{"compound": "Ge(OH)3–OH in aqueous solution", "system": "prior to attack on the bond marked by the dash", "method": "ωB97M-V/SMD//B3LYP-D4", "Ge–O(leaving group) Wiberg bond index": 0.78, "charge of the central Ge in Knizia's intrinsic atomic orbital scheme [e]": 1.80, "intrinsic atomic orbital (IAO) charge of the departing oxygen [e]": -0.87, "highest occupied molecular orbital (HOMO) energy [eV]": -11.520, "E_LUMO (possibly a diffuse state) [eV]": 0.446}
{"compound": "Ti(NH3)Br4* → Ti(HBr)(NH2)Br3* on N/Ti-terminated TiN(100)", "method": "harmonic transition-state theory on rev-vdW-DF2", "remark": "this method missed its lab check on barriers; further bonds break past the saddle", "log10 of the forward rate constant in s⁻¹ at 200 °C": -1.7, "log10 of the forward rate constant in s⁻¹ at 300 °C": 0.7, "log10 of the forward rate constant in s⁻¹ at 400 °C": 2.3}
{"compound": "clean Mo(110)", "system": "reaction OH* → O* + H* (ligand's decomposition on a metal; following H2O → OH* + H), 1.12 nm² supercell", "method": "rev-vdW-DF2//r²SCAN+rVV10", "activation energy [eV]": 0.65, "barrier for the reverse reaction [eV]": 1.72}
{"compound": "amorphous In-Ga-Zn oxide (In:Ga:Zn = 5:1:3)", "system": "O atom (neighbours Zn at 1.97 Å (which has 4 O), Zn at 2.03 Å (4 O), In at 2.14 Å (5 O), In at 2.19 Å (5 O)), defect-free, quenched sample 3", "method": "LAK ΔSCF on r²SCAN geometries", "remark": "not checked against measurements; a learned potential made the glass", "oxygen 1s core-level binding energy minus its mean value in the film without defects [eV]": 0.08}
{"compound": "amorphous phase of InGaZnO4", "system": "105-atom supercells, 5 samples", "method": "PBE0-D3(BJ) on r²SCAN+rVV10 geometries", "remark": "a learned potential made the glass", "calculated median energy gap at the Gamma point, counting tail states [eV]": 3.34}
{"compound": "the reaction CH2CHOH* → CH2COH* + H* on Ir(111)", "method": "optB88-vdW//rev-vdW-DF2", "remark": "not checked against measurements", "reaction energy at infinite separation of the adsorbed species [eV]": -0.32}
{"compound": "entrance-channel complex of the gas-phase HfF4 + SiH3 → HfF3 + SiH3F abstraction", "system": "spin-1/2 state", "method": "PBE0-D3(BJ)//ωB97X-D3(BJ)", "remark": "not checked against measurements; strong spin-orbit coupling is left out", "enthalpy relative to the separated reactants at 298 K [kJ/mol]": -17.4}
{"compound": "reaction Sb(CF3)Cl2(g) + e⁻ → SbCl2⁺(g) + CF3(g) + 2e⁻", "method": "ωB97M-V//ωB97X-D3(BJ)", "remark": "not checked against measurements", "reaction threshold energy from thermochemistry at 0 K [eV]": 10.64}
{"compound": "Ir1 Nb1", "space_group": "Pmma", "system": "structure optimized with r2SCAN, axes chosen so that a > c > b", "method": "HSE06 + Boltzmann transport with a constant mean free path", "remark": "not checked against measurements", "relative resistivity change in a transverse magnetic field (orbital effect, averaged over three axes, B times mean free path of 100 T nm) [%]": 2.2, "relative resistivity change in a transverse magnetic field (orbital effect, averaged over three axes, B times mean free path of 1000 T nm) [%]": 41, "longitudinal orbital MR (three-axis average, field × mean free path = 100 T nm) [%]": 0.56, "longitudinal orbital MR (three-axis average, field × mean free path = 1000 T nm) [%]": 8.6}
{"compound": "Ga2O3 (amorphous)", "system": "O atom (neighbours Ga at 1.87 Å (which has 4 O), Ga at 1.90 Å (4 O), Ga at 1.92 Å (4 O); 2.81 Å from the defect) at an O vacancy (charge 0; the missing O was bonded to 3 Ga; nearest metals Ga at 1.5 Å, Ga at 1.6 Å, Ga at 2.2 Å, Ga at 3.4 Å and Ga at 3.5 Å), broadening = 1 eV, energy calibrated to expt. ZnO peak", "method": "r²SCAN with a full core hole", "remark": "not checked against measurements; a learned potential made the glass", "O K-edge XANES peak height (absolute cross section, peak 1 of 2) [Mb]": 1.61, "O K-edge XAS peak cross-section (peak 2 of 2) [Mb]": 0.99}
{"compound": "normal-density SiO2 continuous random network generated by bond switching", "system": "one Ne atom, at the minimum-energy site of one simulation cell, centre 3.04 Å from the closest atom of the guest-free glass, closest contact Ne···O = 3.05 Å", "method": "rev-vdW-DF2 on r²SCAN+rVV10 geometries", "remark": "not checked against measurements; the glass is a bond-switching model", "insertion energy (from the gas phase, negative when bound) [eV]": -0.11}
{"compound": "amorphous In-Ga-O with In:Ga = 3:1", "system": "O atom (of those within 4 Å) whose 1s level changes most at an O vacancy (charge 0)", "method": "r²SCAN with half a core hole", "remark": "such values missed their lab check; a learned potential made the glass; some sites may ionize in a larger cell; some sites aren't minima in HSE06; some sites include a lasting rearrangement of the glass", "average defect-induced shift in the oxygen K-edge absorption onset over 14 sites, each referenced to the same atom without the defect [eV]": -0.43, "O K-edge XANES onset shift vs. the same atom without the defect (min of 14 sites) [eV]": -1.16, "shift of the O K-edge absorption threshold with respect to the same atom in the absence of the defect, maximum across 14 sites [eV]": 0.28, "1σ dispersion of the change in onset position of the oxygen K absorption edge over 14 sites [eV]": 0.39, "shift in the O K-edge absorption threshold from that of the same atom with no defect, average of the 5 sites with bonds to 2 indium and 1 gallium atoms [eV]": -0.35, "shift of the onset of the O K-edge absorption (relative to the same atom without the defect, mean over the 4 sites where it's bonded to 3 In) [eV]": -0.55}
{"compound": "transition state 1 of the aqueous Si(NH2)F2-NHSiH3 + H3PO4 reaction (Si-N cleavage, silicon nitride cluster model)", "system": "3 further explicit waters, etchant at 1 mol/L, associative path; at this point: Si-O forms", "method": "ωB97M-V/SMD//B3LYP-D4", "remark": "the vibrations don't confirm a saddle", "Si–N(leaving group) Wiberg bond index": 0.90, "charge of the central Si in Knizia's intrinsic atomic orbital scheme [e]": 2.01, "intrinsic atomic orbital (IAO) charge of the departing nitrogen [e]": -1.21, "Wiberg bond order of the Si–O bond being formed": 0.03}
{"compound": "Cl/Si(001)-(2×1), Cl-covered everywhere but the reaction site", "system": "reaction B2H6(g) → BH3* + BH3(g) (dissociative adsorption) at the two atoms of one dimer (bare Si and bare Si), 2.36 nm² supercell", "method": "RPBE//r²SCAN+rVV10", "remark": "r2SCAN+rVV10 missed its lab check on barriers; the saddle covers only part of the step", "energy barrier measured from the adsorbed state [eV]": 0.27, "ΔE‡ measured from the infinitely separated reactants [eV]": 0.35, "Ea,overall incl. desorption (largest energy increase from any state to a later one) [eV]": 0.35}
{"compound": "MoP", "space_group": "P-6m2", "system": "free-standing 1.18 nm diameter [0001] nanowire, 24 atoms per repeat, as Mo12P12", "method": "DFT (r2SCAN)", "average bond length change upon relaxation from the ideal cut [%]": -1.2, "maximum internuclear distance across the wire [Å]": 9.7}
{"compound": "amorphous Si3N4 with 4.3 NH2 and 4.3 NH per nm²", "system": "reaction N-H* + HfCl4 → N-HfCl3* + HCl at a full inhibitor layer of hexafluoroacetylacetone (enol) (bound by Hhfac + NH2* → C5HO2F6* + NH3; 1.7 per nm²), 1.16 nm² cell, gas at 10 Pa", "method": "transition-state theory on HSE06-D3(BJ)//r²SCAN+rVV10", "remark": "not checked against measurements; its edge-sharing tetrahedra may be unusually reactive; one patch of a glass that a learned potential made; the slab has a lower form; with estimated vibrations", "Arrhenius activation energy referenced to the adsorbed state at 250 °C [eV]": 1.75, "log k (base 10, k in s⁻¹) for the surface reaction from the adsorbed state at 250 °C": -3.7, "log10 of the reverse rate constant in s⁻¹ at 250 °C": 9.5, "log10 of the reactive sticking coefficient at 250 °C": -14.4}
{"compound": "gas-phase reaction Te(OEt)2 + NH3 → Te(NH2)(OEt) + EtOH", "method": "transition-state theory on r²SCAN-D4//PBE0-D3(BJ)", "remark": "not checked against measurements; the barrier from the reactants' complex may be much higher", "log10(k_obs/s⁻¹) under pseudo-first-order conditions, 100 Pa co-reactant, 200 °C": -4.4, "log10(k_obs/s⁻¹) under pseudo-first-order conditions, 100 Pa co-reactant, 300 °C": -3.2, "log10(k_obs/s⁻¹) under pseudo-first-order conditions, 100 Pa co-reactant, 400 °C": -2.3}
{"compound": "Hf1 O4 Zr1", "space_group": "Pc", "system": "N(O) center, polar orthorhombic phase, Hf and Zr in alternate (001) planes, charge -1, on the O site with 2 Hf at 2.12 to 2.24 Å and 2 Zr at 2.15 to 2.26 Å, atom: O with 2 Hf at 2.10 to 2.12 Å and 1 Zr at 2.14 Å, 4.2 Å from the defect", "method": "PBEsol ΔSCF on r²SCAN geometries", "remark": "such values missed their lab check", "O 1s binding energy shift with respect to the corresponding site in the pristine bulk [eV]": -0.26, "O 1s XPS chemical shift vs. the mean of all oxygen sites in the defect-free crystal [eV]": -0.49}
{"compound": "amorphous In-Zn-O with In:Zn = 1:3", "system": "Zn atom (bonded to 4 O; 2.74 Å from the defect) at interstitial H (charge +1; as a hydroxyl; nearest metals Zn at 2.1 Å, Zn at 2.4 Å, In at 2.6 Å, In at 2.7 Å and Zn at 2.7 Å)", "method": "HSE06 on r²SCAN geometries", "remark": "such values missed their lab check; a learned potential made the glass; includes a lasting rearrangement of the glass", "⁶⁷Zn quadrupolar coupling constant C_Q [MHz]": 25.0}
{"compound": "hydroxylated (-111) surface of monoclinic ZrO2, with 4.5 bridging OH groups per nm²", "system": "tetrakis(dimethylamido)zirconium adsorbed on a full inhibitor layer of (dimethylamino)trimethylsilane (bound by SiMe3(NMe2) + H* → SiC3H9* + C2H7N; 3.0 per nm²), in-plane cell area 1.33 nm², pressure of the gas 10 Pa", "method": "transition-state theory on optB88-vdW//r²SCAN+rVV10", "remark": "not checked against measurements; with estimated vibrations", "log10(equilibrium coverage) of the molecularly adsorbed species at 250 °C, as a fraction of sites and with reactions neglected": -6.9}
{"compound": "bare Mo(110) vs. amorphous Si3N4, NH2 and NH densities 4.3 and 4.3 nm⁻²", "system": "initial uptake of bis(ethylbenzene)molybdenum after the inhibitor 3-hexyne (100 Pa; a layer with a one-molecule gap in each cell wherever it stays), precursor pressure of 10 Pa", "method": "transition-state theory on rev-vdW-DF2//r²SCAN+rVV10 (no better than guessing on published processes)", "remark": "this method missed its lab check on sticking probabilities; first steps on ideal surfaces, not a film's selectivity; one patch of a glass that a learned potential made; the slab has a lower form; this approach missed its lab check on selectivity; uptake on Mo(110) is rough; uptake on Si3N4 is rough", "log10 of the ratio of the uptake rate on Mo(110) to that on Si3N4 at 150 °C": 14.9, "log10 of the ratio of the uptake rate on Mo(110) to that on Si3N4 at 250 °C": 12.2, "log10 of the ratio of the uptake rate on Mo(110) to that on Si3N4 at 350 °C": 10.4}
{"compound": "gas-phase dissociation Ni(EtCp)H → NiH + EtCp", "method": "B2GP-PLYP-D3(BJ)//ωB97X-D3(BJ)", "remark": "not checked against measurements; spin-contaminated", "BDE at 0 K [eV]": 3.09}
{"compound": "SiO2 on the polar faces of 4H-SiC", "system": "added C atom (bonded to 4 C at 1.66 to 1.67 Å; 6.4 Å into the 4H-SiC from the interface at the C face (000-1) of 4H-SiC) at C on Si's site (charge 0; 6.4 Å into the 4H-SiC from the interface at the C face (000-1) of 4H-SiC) in a stack", "method": "r²SCAN ΔSCF on HSE06 geometries", "remark": "atoms' shifts narrowly missed their lab check; one small model of the interface", "C 1s core-level shift (CLS) referenced to the average binding energy inside the 4H-SiC with the defect absent [eV]": 3.39}
{"compound": "a-In–Ga–Zn–O with cation ratio In:Ga:Zn = 10:1:1", "system": "In atom (bonded to 6 O at 2.10 to 2.22 Å), pristine, quenched model 4", "method": "r²SCAN with semicore states", "remark": "such values missed their lab check, which had only other elements; a learned potential made the glass", "indium-115 quadrupolar coupling C_Q [MHz]": 152}